Computed values

According to r2SCAN+rVV10, (cyclopentadienyl)trimethoxohafnium adsorbed on a full inhibitor layer of butanethiol (bound by BuSH → C4H9S* + ½ H2; 6.1 per nm²) on Cu(111) (clean surface) (1.48 nm² surface unit cell) has a nearest molecule-to-inhibitor H-H distance of 2.31 angstrom, a precursor Hf height relative to the top of the undisturbed layer (highest heavy atom) of 3.9 angstrom and a net Bader charge of the adsorbed molecule of 0.00 e. According to r2SCAN+rVV10, pentakis(dimethylamido)tantalum adsorbed on a full inhibitor layer of butanethiol (bound by BuSH → C4H9S* + ½ H2; 6.1 per nm²) on W(110) (clean surface) (1.48 nm² surface unit cell) has a nearest molecule-to-inhibitor H-H distance of 2.25 angstrom, a precursor Ta height relative to the top of the undisturbed layer (highest heavy atom) of 4.5 angstrom and a net Bader charge of the adsorbed molecule of 0.00 e.